DFT results

DFT-r2SCAN run on GaAs (F-43m), ordered alloy with Si on 1 of 8 Ga sites, neutral Ga7SiAs8 cell of symmetry F-43m, in shear on (111) along [11-2], other stresses relaxed finished: strain perpendicular to the slip plane at a shear strain of 1.4% = 0.1 %, strain perpendicular to the slip plane at a shear strain of 3.5% = 0.4 %, strain perpendicular to the slip plane at a shear strain of 7% = 0.7 %, strain perpendicular to the slip plane at a shear strain of 10.5% = 0.8 %, strain perpendicular to the slip plane at a shear strain of 14% = 0.9 %, strain perpendicular to the slip plane at a shear strain of 17.5% = 0.8 %
r2SCAN with semicore states run on amorphous gallium zinc oxide with an atomic Ga:Zn ratio of 5:1, O atom (bonded to 3 Ga at 1.86 to 1.87 Å), sample 8, generated by quenching, no defect introduced (remark: such values missed their lab check; a learned potential made the glass) finished: electric quadrupole coupling constant C_Q of the O-17 nucleus = 5.20 MHz
r2SCAN on HSE06 geometries run on HfO2 (#29), Ti-for-Hf substitution complexed with a Zr-for-Hf substitution, charge -1, spin 1/2, about C1 symmetry, nucleus: Hf with 7 O at 2.05 to 2.29 Å, 3.37 Å from the atom with the most spin (remark: hardly checked against measurements for such a metal; the electron may be partly the host's own; the isotropic part lacks core polarization) finished: isotropic component of the ¹⁷⁷Hf hyperfine tensor = 6.79 MHz, ¹⁷⁷Hf dipolar HFC A_dip (A∥ = A_iso + 2A_dip) = -0.20 MHz
DFT-HSE06 run on GaN, Li-for-Ga substitution complexed with a P-for-N substitution, charge +1, spin 1/2, about C1 symmetry, nucleus: Ga with 3 N at 1.88 to 1.90 Å, 2.94 Å from the atom with the most spin (remark: this charge is never the stable one; the isotropic part lacks core polarization) finished: smallest-magnitude principal value of the ⁶⁹Ga hyperfine tensor = 8.10 MHz, ⁶⁹Ga A-tensor eigenvalue of intermediate magnitude = -13.2 MHz, ⁶⁹Ga A-tensor eigenvalue of largest magnitude = -13.3 MHz
DFT-HSE06 run on ZrHfO4 (#7), La-for-Zr substitution complexed with H in an interstitial position, polar orthorhombic phase, Hf and Zr in alternate (001) planes, charge -1, spin 1/2, about C1 symmetry, nucleus: Zr with 7 O at 2.12 to 2.38 Å and 1 H at 2.43 Å, with the most spin (remark: hardly checked against measurements for such a metal; this charge is never the stable one; the orbital term is left out, and may be large; the isotropic part lacks core polarization) finished: ⁹¹Zr anisotropic hyperfine coupling constant b (A∥ = a + 2b) = -12.3 MHz
DFT-PBEsol run on two layers of pseudomorphic Ni on Ru(0001) (remark: the added element's arrangement is assumed) finished: surface d-band centre of Ni, referenced to the Fermi energy = -1.21 eV
HSE06 (partly with r2SCAN force constants) + T-matrix and Boltzmann transport run on bixbyite In2O3 (Ia-3), interstitial Si, charge +4, no free-carrier scattering, 1e20 defects/cm³ (remark: the same calculation in r2SCAN missed its lab check on dopants that give free carriers; the defect's scattering is probably a little low) finished: thermal conductivity (lattice part, 200 K) = 11.4 W/(m·K), thermal conductivity (lattice part, 400 K) = 6.52 W/(m·K), thermal conductivity (lattice part, 600 K) = 4.87 W/(m·K)
one-shot HSE06 on r2SCAN+rVV10 orbitals and geometries run on vacuum-separated HfO2 (001) slab containing 6 cation layers and constructed from the monoclinic structure (space group P21/c), 2×1 cell, bare faces, 1 aluminum in place of hafnium and 1 fluorine in place of oxygen per 53 Å² cell, dopants in the second cation layer (remark: the same calculation in r2SCAN+rVV10 missed its lab check) finished: energy of segregation from the centre of the film (negative if exothermic) = -0.275 eV per Al
RPBE run on lone In adatom on stepped Al(111) at the B step (triangular microfacet) (remark: the same calculation in r2SCAN+rVV10 missed its lab check on barriers) finished: E_a for hopping on the upper terrace = 0.034 eV, activation energy for adatom hopping along the foot of the step = 0.210 eV, interlayer hopping barrier E_a, upper step edge → lower terrace = 0.057 eV, saddle-point energy for hopping down the step relative to the terrace-diffusion saddle point = 0.037 eV, push-out barrier for step descent, from the upper edge = 0.204 eV, Ehrlich-Schwoebel (ES) barrier, exchange mechanism, as descent saddle minus terrace saddle = 0.184 eV
PBEsol at r2SCAN's lattice run on rutile GeO2 (#136), Ga-for-Ge substitution complexed with a Si-for-Ge substitution, charge -1, C2v symmetry, atom: the defect's Si, with 6 O as neighbours finished: Einstein frequency along the stiffest axis (all other atoms fixed) = 575 1/cm
RPBE//rev-vdW-DF2 run on elementary step CH3CH2OH* → CH2CH2OH* + H* on Cl-covered Ir(111) with 7.8 preadsorbed Cl atoms per nm², 1.03 nm² surface supercell (remark: the barrier may be too high, as the path starts above the reactants' lowest state; the search may have missed a lower arrangement of the layer) finished: transition-state energy referenced to the vapor-phase reactant = 2.31 eV, E_TS(covered) − E_TS(clean), both relative to the gas phase = 1.38 eV
LAK on r2SCAN geometries run on amorphous indium gallium oxide with an atomic In:Ga ratio of 1:5, O atom (bonded to 3 Ga; 3.47 Å from the defect) at interstitial H (charge -1; as a hydroxyl; nearest metals Ga at 2.4 Å, Ga at 2.7 Å, In at 2.7 Å, Ga at 2.8 Å and In at 3.2 Å) (remark: such values missed their lab check; a learned potential made the glass; it may ionize in a larger cell; metals trap two of the electrons, and in HSE06 such forms are almost never as stable as charge +1) finished: electric quadrupole coupling constant C_Q of the O-17 nucleus = 5.97 MHz
HSE06-D3//r2SCAN+rVV10 run on EtNH2 adsorbed on Si(111), with one H on each top Si atom, undissociated, 0.87 molecules/nm² (remark: not checked against measurements) finished: E_ads (negative for stable adsorption) = -0.28 eV
r2SCAN molecular dynamics run on free monolayer of h-BN, one impact of a neutral 5 eV Cl atom, incident along the normal, aimed at a point 0.1 Å from the highest B atom, on a line that passes 0.10 Å from B at the top and 1.38 Å from N at the top, slab at 0 K, at the moment of the greatest force on the projectile (remark: one trajectory, not a mean) finished: instantaneous force on the projectile = 13.6 eV/Å, nearest-neighbour projectile–B separation d_NN = 1.57 angstrom, depth of the incident particle beneath the highest host atom (negative when above) = -1.60 angstrom, projectile kinetic energy = 0.79 eV
RPBE//rev-vdW-DF2 run on AlH(CH3)2* dissociation to Al(CH3)2* and H* on the Al/Ni-terminated NiAl(110) surface at a preadsorbed CH2CHCH2 coverage of 3.2 nm⁻², 0.94 nm² surface supercell (remark: the layer rearranges into a lower form than its reference) finished: reverse activation barrier from the separately adsorbed products = 0.44 eV
r2SCAN+rVV10 run on clean (101)-oriented anatase-type TiO2 surface, Si atom (bonded to 2 N and 2 C) of intact adsorbed SiMe2(NMe2)2, adsorption density 0.86 nm⁻² finished: bond distance R(Si–N) = 1.82 angstrom, shortest Si–C bond length = 1.86 angstrom, longest Si–C bond length = 1.88 angstrom, vertical distance above the highest heavy atom of the adsorbate-free surface = 2.4 angstrom
harmonic transition-state theory on r2SCAN+rVV10//rev-vdW-DF2 run on reaction Ni(CH2CHCH2)(Cp)* + H* → Ni(Cp)* + CH3CHCH2* on Ni-terminated δ-Ni2Si(100) (axes b < a < c) (remark: the same calculation in rev-vdW-DF2 missed its lab check on barriers; an adsorbate's ring lies on the surface, and has nearly left its metal; only an estimate, as no saddle converged) finished: log10 of the forward rate constant in site⁻¹ s⁻¹ at 200 °C and unit coverages = 4.5, log10 of the forward rate constant in site⁻¹ s⁻¹ at 300 °C and unit coverages = 6.0, log10 of the forward rate constant in site⁻¹ s⁻¹ at 400 °C and unit coverages = 7.1
DFT-HSE06 run on interstitial H near the interface of Hf0.5Zr0.5O2/SiO2 on Si(001), 1.3 Å inside amorphous SiO2 from interface 1 between SiO2 and the upper (001) surface of Si, coordinated by 1 Si (q = +1) or 1 Si (q = -1) (remark: one site in one model; its rebonding leaves an atom further out short of a bond; not converged with the cell's size; this method missed its lab check) finished: thermodynamic transition level ε(+1/0) relative to the Si valence band maximum = 0.34 eV, E_CBM(Si) − ε(+1/0) = 0.78 eV, trap energy E_T − E_V for the +1/0 transition, with respect to the a-SiO2 valence band = 4.21 eV, E_CBM(a-SiO2) − ε(+1/0) = 3.27 eV, trap energy E_T − E_V for the +1/0 transition, with respect to the a-Hf0.5Zr0.5O2 valence band = 3.45 eV, E_CBM(a-Hf0.5Zr0.5O2) − ε(+1/0) = 1.86 eV
PBEsol on HSE06 geometries run on zinc-blende InP (F-43m), In on P's site, charge 0, spin 1, about C3v symmetry finished: N↑ − N↓ summed over all In atoms = 1.17 electrons, N↑ − N↓ summed over all P atoms = 0.83 electrons
r2SCAN+rVV10//rev-vdW-DF2 run on reaction Co(acac)2* → Co(CH3C(O)CHC(CH2)O)(acac)* + H* on Si-terminated CoSi2(111) precovered with 6.1 Co per nm², 1.49 nm² cell, acac: acetylacetonate (remark: the same calculation in rev-vdW-DF2 missed its lab check on clean surfaces' barriers; may be bound too weakly, as this method favours another spin) finished: transition-state energy referenced to the vapor-phase reactant = -2.59 eV, E_TS(covered) − E_TS(clean), both relative to the gas phase = -1.10 eV
PBEsol+SOC + Landauer transport run on B solute at the Σ5(001) twist GB in bcc W, interstitially segregated, 1.0 solute atoms per square nanometre (remark: the same calculation in r2SCAN missed its lab check on pure metals' clean boundaries; may not be converged) finished: RA_doped − RA_clean = -0.3 fΩ m², resistance–area product (RA) = 1.95 fΩ m², ⟨R⟩, average electron reflection probability = 61.4 %, Landauer conductance per unit area = 0.3150 ×10¹⁵ S/m²
DFT-PBEsol run on alpha-cristobalite SiO2 (101) surface carrying 4.9 × 10¹⁴ single silanols/cm², band of the Hf-O stretch of O bonded to Hf and La (mixed with the motion of the slab's own bonds; one mode per cell) at the reacting site after the step La-O-H* + Hf(NMe2)4 → La-O-Hf(NMe2)3* + HNMe2 (earlier: LaCp3 binds at O-H and loses Cp as CpH, then H2O replaces the grafted group's Cp with OH, releasing CpH (twice)), 1.6 nm² supercell (remark: not checked against measurements; another conformer than in r2SCAN+rVV10; other bonds also changed, which the equation doesn't show; the product may have lower forms; less sure, as it couples to atoms that were held) finished: infrared intensity per cell for polarization perpendicular to the surface = 190 km/mol
transition-state theory on rev-vdW-DF2//r2SCAN+rVV10 run on (2×1)-reconstructed Si0.5Ge0.5(100) surface with each dimer atom capped by a single hydrogen atom, reaction Si-H* + ZrCp(NMe2)3 → Si-Zr(C5H5)(NMe2)2* + HNMe2 (ligand exchange on a hydrogen-ended surface), surface cell area 1.22 nm² (remark: not checked against measurements; a lower path may exist; one random arrangement of the alloy) finished: log10 of the rate constant in s⁻¹ from the adsorbed state at 100 °C = 6.0, log10 of the rate constant in s⁻¹ from the adsorbed state at 200 °C = 7.3, log10 of the rate constant in s⁻¹ from the adsorbed state at 300 °C = 8.2, log10 of the rate constant in s⁻¹ from the adsorbed state at 400 °C = 8.9
rev-vdW-DF2 run on SiH4* → SiH3* + H* on Si-terminated Mo3Si(110) with 17.7 Si/nm² preadsorbed, 1.35 nm² surface supercell (remark: not checked against measurements; the surface itself rearranges; the layer rearranges into a lower form than its reference; the search may have missed a lower arrangement of the layer) finished: reaction energy relative to isolated adsorbed species, without coadsorbate interactions = -0.56 eV
LAK on r2SCAN geometries run on a-InGaZnO (In:Ga:Zn = 3:2:1), O atom (bonded to 1 In, 2 Ga and 1 Zn; 3.54 Å from the defect) at interstitial H (charge -1; as a hydroxyl; nearest metals Ga at 2.3 Å, Ga at 2.5 Å, In at 2.6 Å, In at 3.1 Å and In at 3.2 Å) (remark: such values missed their lab check; a learned potential made the glass; metals trap two of the electrons, and in HSE06 such forms are almost never as stable as charge +1; includes a lasting rearrangement of the glass) finished: electric quadrupole coupling constant C_Q of the O-17 nucleus = 2.53 MHz
DFT (LDA) run on antipolar o-ZrO2 (Pbca) with 12.5% Y cation substitution compensated by 3.12% vacancies on the O sublattice, film constrained in plane to the (001) net of the polar phase, biaxially strained by 0%, own lowest-energy orientation, alloy modeled by one Zr28Y4O62 SQS (remark: not checked against measurements; a more distorted form of the stress-free polar phase is lower) finished: energy difference from the polar Pca2_1 film, E − E_film(Pca2_1) = -19.5 meV per formula unit
HSE06 on r2SCAN+rVV10 geometries run on 2H-MoS2 (space group P63/mmc) doped with 2.3×10²¹ cm⁻³ selenium occupying 6.25% of the sulfur sites, neutral dopants periodically arranged in the layered bulk, cell fixed to the undoped r2SCAN+rVV10 one, spin-orbit interaction omitted (remark: not checked against measurements) finished: E_V(doped) − E_V(undoped) with the host cores aligned = 0.007 eV, VBM spectral weight = 100 %, percentage contribution of selenium to the valence band maximum (VBM) = 1.5 %, ΔE_C on doping (host-core aligned) = -0.026 eV, Bloch spectral weight of the CB edge = 99 %, projection of the CBM state onto Se = 3.5 %
LAK on r2SCAN geometries run on a-InGaZnO (In:Ga:Zn = 1:4:1), Ga atom (bonded to 5 O; 2.70 Å from the defect) at an O vacancy holding two H (charge +2; as one H on metal and a hydroxyl; the missing O was bonded to 3 Ga; nearest metals Ga at 1.5 Å, Zn at 2.9 Å, Ga at 3.0 Å, Ga at 3.0 Å and Ga at 3.0 Å) (remark: such values missed their lab check; a learned potential made the glass; includes a lasting rearrangement of the glass) finished: ⁷¹Ga quadrupole coupling constant (C_Q) = -9.2 MHz
rev-vdW-DF2 on r2SCAN+rVV10 geometries run on LaAlO3 (amorphous), one Ar atom, at one cell's bottleneck, in a ring of 4 Al, 2 La and 6 O atoms, centred 1.13 Å from the nearest atom of the undisturbed glass, closest contact Ar to O 2.59 Å (remark: not checked against measurements; a learned potential made the glass; bonds of the glass change; counted from a lower form of the glass; a structure isn't fully relaxed) finished: bottleneck energy of the easiest diffusion path through the glass, relative to the most stable site = 2.77 eV
LAK on r2SCAN geometries run on amorphous gallium zinc oxide with an atomic Ga:Zn ratio of 1:5, Zn atom (bonded to 5 O; to 4 O without the defect; 3.73 Å from the defect) at an O vacancy holding two H (charge 0; as two H on metals; the missing O was bonded to 1 Ga and 3 Zn; nearest metals Ga at 1.6 Å, Zn at 2.1 Å, Zn at 2.2 Å, Zn at 3.0 Å and Zn at 3.5 Å) (remark: such values missed their lab check; a learned potential made the glass; includes a lasting rearrangement of the glass) finished: QCC C_Q for Zn-67 = 15.6 MHz
r2SCAN ΔSCF on HSE06 geometries run on SiO2 on the (0001) and (000-1) surfaces of 4H-SiC, added Sb atom (bonded to 3 O at 1.94 to 2.01 Å; 4.8 Å into the amorphous SiO2 from the interface at the Si face (0001) of 4H-SiC) at a Si dangling bond (backed by three O) with Sb in place of the Si (charge 0; 4.8 Å into the amorphous SiO2 from the interface at the Si face (0001) of 4H-SiC) in a stack (remark: atoms' shifts narrowly missed their lab check; one small model of the interface) finished: difference of the Sb 3d binding energy from that of gaseous SbH3 (the solid's counted from the valence band maximum of 4H-SiC, and the gas's from the vacuum level) = -6.11 eV
PBEsol on HSE06 geometries run on wurtzite AlN (P63mc), Mg on Al's site next to Zr on Al's site, charge -1, spin 1/2, about Cs symmetry, nucleus: Zr with 5 N at 1.99 to 2.73 Å, part of the defect and with the most spin (remark: hardly checked against measurements for such a metal; the orbital term is left out, and may be large; the isotropic part lacks core polarization) finished: ⁹¹Zr anisotropic hyperfine coupling constant b (A∥ = a + 2b) = 18.0 MHz